FePt$_{3}$ in P6$_{3}$/mmc, #194 by DFT (r2SCAN) → d$_{NN}$(Fe–Pt) 2.73 Å
LaMgAg2Al2 in P-3m1 by DFT (r2SCAN) → d$_{NN}$(Ag–Al) 2.61 Å, d$_{NN}$(Mg–Ag) 2.93 Å, d$_{NN}$(La–Al) 3.37 Å
BaHgNiF$_{6}$ in P$\bar{3}$1c, #163 by r2SCAN+U → d$_{NN}$(Ni–F) 2.01 Å, d$_{NN}$(Hg–F) 2.30 Å, d$_{NN}$(Ba–F) 2.61 Å
C$_{26}$H$_{24}$Br$_{2}$CoN$_{4}$O$_{8}$ in P$\bar{1}$, #2 by r2SCAN+rVV10 → d$_{NN}$(C–Br) 1.90 Å, d$_{NN}$(Co–O) 2.07 Å
La$_{7}$Rh$_{17}$P$_{12}$ in C2/m, #12 by DFT (r2SCAN) → d$_{NN}$(Rh–P) 2.24 Å, d$_{NN}$(La–P) 2.99 Å
AgPd3Se6 in P21/m by DFT (r2SCAN) → minimum Se–Se interatomic distance 2.40 Å, d$_{NN}$(Pd–Se) 2.44 Å, d$_{NN}$(Ag–Se) 2.63 Å
K$_{2}$SrUSe$_{4}$ in P2/m, #10 by r2SCAN+rVV10 → d$_{NN}$(U–Se) 2.81 Å, d$_{NN}$(Sr–Se) 3.07 Å, d$_{NN}$(K–Se) 3.22 Å
Sr$_{2}$RuGa$_{2}$ in C2/m, #12 by DFT (r2SCAN) → d$_{NN}$(Ru–Ga) 2.49 Å, d$_{NN}$(Sr–Ga) 3.16 Å, d$_{NN}$(Sr–Ru) 3.22 Å
Pd2Pt2Au3 in C2/m by DFT (r2SCAN) → minimum Pt–Pt interatomic distance 2.73 Å, d$_{NN}$(Pd–Au) 2.76 Å, minimum Au–Au interatomic distance 2.82 Å
Ti$_{2}$RhGe$_{2}$ in C2/m, #12 by DFT (r2SCAN) → d$_{NN}$(Rh–Ge) 2.37 Å, d$_{NN}$(Ti–Ge) 2.61 Å
Pd2PtZn in P4/mmm by DFT (r2SCAN) → minimum Pd–Pd interatomic distance 2.74 Å, d$_{NN}$(Pt–Zn) 2.74 Å
CsYMgCl6 in P312, trigonal by r2SCAN+rVV10 → d$_{NN}$(Mg–Cl) 2.51 Å, d$_{NN}$(Y–Cl) 2.64 Å, d$_{NN}$(Cs–Cl) 3.43 Å
In$_{3}$GaBi$_{4}$ in P$\bar{4}$3m, #215 by r2SCAN+rVV10 → d$_{NN}$(In–Bi) 2.94 Å, d$_{NN}$(In–Ga) 3.19 Å
KMnVBr$_{6}$ in C2/c, #15 by r2SCAN+U+rVV10 → d$_{NN}$(V–Br) 2.54 Å, d$_{NN}$(Mn–Br) 2.67 Å, d$_{NN}$(K–Br) 3.21 Å
YZn$_{2}$Al in Cmcm, #63 by DFT (r2SCAN) → minimum Zn–Zn interatomic distance 2.51 Å, d$_{NN}$(Zn–Al) 2.67 Å, d$_{NN}$(Y–Zn) 2.98 Å
MnRh$_{4}$Ga$_{3}$ in R$\bar{3}$m, #166 by DFT (r2SCAN) → d$_{NN}$(Rh–Ga) 2.54 Å, d$_{NN}$(Mn–Rh) 2.63 Å
Pt$_{3}$B in P6$_{3}$22, #182 by DFT (r2SCAN) → d$_{NN}$(Pt–B) 2.12 Å
C$_{40}$H$_{28}$CuN$_{2}$O$_{6}$ in P$\bar{1}$, #2 by r2SCAN+rVV10 → d$_{NN}$(H–C) 1.08 Å, d$_{NN}$(C–O) 1.27 Å, d$_{NN}$(N–C) 1.34 Å, minimum C–C interatomic distance 1.38 Å, d$_{NN}$(Cu–O) 1.95 Å
ZnCrTi(PO$_{4}$)$_{3}$ in R3c, #161 by r2SCAN+U → d$_{NN}$(P–O) 1.50 Å, d$_{NN}$(Ti–O) 1.87 Å, d$_{NN}$(Cr–O) 1.92 Å, d$_{NN}$(Zn–O) 2.13 Å
Rb$_{4}$V$_{6}$O$_{12}$(TeO$_{6}$)(TeO$_{3}$)$_{2}$ in R$\bar{3}$c, #167 by DFT (r2SCAN) → d$_{NN}$(V–O) 1.62 Å, d$_{NN}$(Te–O) 1.91 Å, d$_{NN}$(Rb–O) 2.93 Å
LiVPO4 in Cmcm by r2SCAN+U → d$_{NN}$(P–O) 1.52 Å, d$_{NN}$(Li–O) 1.92 Å, d$_{NN}$(V–O) 2.12 Å
TaCl$_{2}$F$_{2}$ in Immm, #71 by r2SCAN+rVV10 → d$_{NN}$(Ta–F) 1.88 Å, d$_{NN}$(Ta–Cl) 2.41 Å
Ti$_{2}$RhPd in P4/mmm, #123 by DFT (r2SCAN) → d$_{NN}$(Ti–Rh) 2.68 Å, d$_{NN}$(Ti–Pd) 2.80 Å
La$_{2}$RhPt$_{6}$B in R$\bar{3}$m, #166 by DFT (r2SCAN) → d$_{NN}$(Pt–B) 2.09 Å, d$_{NN}$(Rh–Pt) 2.66 Å, d$_{NN}$(La–Pt) 3.10 Å
C$_{15}$H$_{15}$N$_{3}$S in P$\bar{1}$, #2 by r2SCAN+rVV10 → d$_{NN}$(H–N) 1.02 Å, d$_{NN}$(C–H) 1.08 Å, d$_{NN}$(C–N) 1.29 Å, minimum C–C interatomic distance 1.39 Å, d$_{NN}$(C–S) 1.68 Å
BaMgAu$_{2}$Sn in I$\bar{4}$m2, #119 by DFT (r2SCAN) → d$_{NN}$(Au–Sn) 2.79 Å, d$_{NN}$(Mg–Au) 2.79 Å, d$_{NN}$(Ba–Au) 3.57 Å
Co$_{7}$P$_{4}$ in P$\bar{6}$m2, #187 by DFT (r2SCAN) → d$_{NN}$(Co–P) 2.14 Å
Y$_{5}$Se$_{5}$S$_{2}$ in C2/m, #12 by r2SCAN+rVV10 → d$_{NN}$(Y–S) 2.68 Å, d$_{NN}$(Y–Se) 2.79 Å
CrMn$_{3}$Ni$_{12}$ in P4/mmm, #123 by DFT (r2SCAN) → d$_{NN}$(Cr–Ni) 2.49 Å, minimum Ni–Ni interatomic distance 2.49 Å, d$_{NN}$(Mn–Ni) 2.50 Å
YScPd2Bi2 in Pm by DFT (r2SCAN) → d$_{NN}$(Sc–Pd) 2.77 Å, d$_{NN}$(Pd–Bi) 2.78 Å, d$_{NN}$(Y–Pd) 2.86 Å
PaTc$_{2}$Al in P4/mmm, #123 by DFT (r2SCAN) → d$_{NN}$(Pa–Tc) 2.80 Å, d$_{NN}$(Tc–Al) 2.80 Å
La$_{12}$Mn$_{3}$Al$_{4}$Se$_{28}$ in P1, #1 by r2SCAN+rVV10 → d$_{NN}$(Al–Se) 2.34 Å, d$_{NN}$(Mn–Se) 2.51 Å, d$_{NN}$(La–Se) 2.96 Å